Computed values

formula; space group; method; result
Ag3TaTe2Se2; Cmm2; r2SCAN+rVV10; "11 component of the elastic stiffness tensor in Voigt notation 41.0 GPa; 12 component of the elastic stiffness tensor in Voigt notation 20.1 GPa; 13 component of the elastic stiffness tensor in Voigt notation 11.9 GPa; 22 component of the elastic stiffness tensor in Voigt notation 40.0 GPa; 23 component of the elastic stiffness tensor in Voigt notation 12.2 GPa; 33 component of the elastic stiffness tensor in Voigt notation 45.1 GPa"
Sr2N2S; C2/c; hybrid DFT (HSE06); maximum absolute local magnetic moment on N (atomic-sphere integration) 0.29 μ_B
Sc6CoNi2; Immm; DFT (r2SCAN); D(EF) 0.77 per eV per atom
Ca2RhN2; C2/m; DFT (r2SCAN); "average partial charge on calcium by Bader partitioning 1.43 e; average partial charge on rhodium by Bader partitioning 0.08 e; average partial charge on nitrogen by Bader partitioning -1.47 e"
RbBaPTe4; P2_1/m; r2SCAN+rVV10; "Te 5s electron count per atom (filled states) 1.9; band center ε_5s − E_VBM of occupied Te states -10.36 eV; Te 5p electron count per atom (filled states) 4.6; band center ε_5p − E_VBM of occupied Te states -1.84 eV"
Ca3LaAs3; P2_13; r2SCAN+rVV10; "11 component of the elastic stiffness tensor in Voigt notation 111 GPa; 12 component of the elastic stiffness tensor in Voigt notation 24.2 GPa; 44 component of the elastic stiffness tensor in Voigt notation 26.9 GPa"
Ag2CdMnBr6; R3; r2SCAN+U+rVV10 shifted to the HSE06 gap; "no(589 nm) 2.15; n (E ∥ c, λ = 589 nm) 2.13"
cesium tetraiodoferrate(III); P2_1/c; r2SCAN+U+rVV10; 46 component of the elastic stiffness tensor in Voigt notation 0.6 GPa